With DFT (r2SCAN), we obtain for monoclinic TiTaMo [C2/m, No. 12] an rms Fermi velocity of 3.45 10⁵ m/s, a Drude plasma frequency for E ∥ a of 4.19 eV, a ħω_p,b of 3.93 eV and a c-axis plasma energy ħω_p of 4.55 eV.

Calculations on Mg3Au4Zn [P4/mmm] with DFT (r2SCAN) yield an rms Fermi velocity of 12.73 10⁵ m/s, a Drude plasma frequency for E ∥ a of 8.29 eV, a ħω_p,b of 8.29 eV and a c-axis plasma energy ħω_p of 7.18 eV.

Calculations on rhombohedral Zn3Al [R-3m, No. 166] with DFT (r2SCAN) yield an rms Fermi velocity of 13.55 10⁵ m/s, a Drude plasma frequency for E ∥ a of 9.60 eV, a ħω_p,b of 9.60 eV and a c-axis plasma energy ħω_p of 9.47 eV.

Calculations on orthorhombic HfGe [Cmcm, No. 63] with DFT (r2SCAN) yield an rms Fermi velocity of 5.76 10⁵ m/s, a Drude plasma frequency for E ∥ a of 3.81 eV, a ħω_p,b of 3.39 eV and a c-axis plasma energy ħω_p of 4.07 eV.

Calculations on AuZn2 [P-62m] with DFT (r2SCAN) yield an rms Fermi velocity of 11.42 10⁵ m/s, a Drude plasma frequency for E ∥ a of 7.36 eV, a ħω_p,b of 7.36 eV and a c-axis plasma energy ħω_p of 6.04 eV.

With DFT (r2SCAN), we obtain for LiThSb2 [Pbcm] an rms Fermi velocity of 5.66 10⁵ m/s, a Drude plasma frequency for E ∥ a of 0.94 eV, a ħω_p,b of 1.11 eV, a c-axis plasma energy ħω_p of 5.20 eV and a r2SCAN plasma frequency anisotropy ωp,max/ωp,mid of 4.7.

With DFT (r2SCAN), we obtain for LiTi3N4 [Pm-3m] an rms Fermi velocity of 7.38 10⁵ m/s, a Drude plasma frequency for E ∥ a of 4.77 eV, a ħω_p,b of 4.77 eV and a c-axis plasma energy ħω_p of 4.77 eV.

With DFT (r2SCAN), we obtain for orthorhombic V4CrRu [Cmmm, No. 65] an rms Fermi velocity of 5.68 10⁵ m/s, a Drude plasma frequency for E ∥ a of 5.82 eV, a ħω_p,b of 4.84 eV and a c-axis plasma energy ħω_p of 5.36 eV.